Calculated properties

formula & case & method & lowest Wiberg bond order from Cr to ammonia & highest Wiberg bond order from Cr to ammonia & chromium–water Wiberg bond order (WBO) \\
\hline
[Cr(NH$_{3}$)$_{3}$(H$_{2}$O)$_{3}$]³⁺(aq) & octahedral coordination, spin quartet & ωB97M-V/SMD//B3LYP-D4 with no outer waters & 0.43 & 0.44 & 0.30 \\